Computed values

double perovskite CuBiCs<sub>2</sub>Cl<sub>6</sub> [Fm-3m], gap: HSE06, wavelength: 589, thickness: 500 by r2SCAN+rVV10 with independent particles and HSE06's gap, at 589 nm -> n at 589 nm (for ħω < direct E<sub>g</sub>) 2.28, birefringence Δn at 589 nm for a photon energy below the direct gap 0.000
ordered Mg<sub>0.5</sub>Zn<sub>0.5</sub>SiP<sub>2</sub> [Pc], gap: HSE06, wavelength: 589, thickness: 500 by r2SCAN with independent particles and HSE06's gap, at 589 nm -> n at 589 nm (for ħω < direct E<sub>g</sub>) 3.14, birefringence Δn at 589 nm for a photon energy below the direct gap 0.053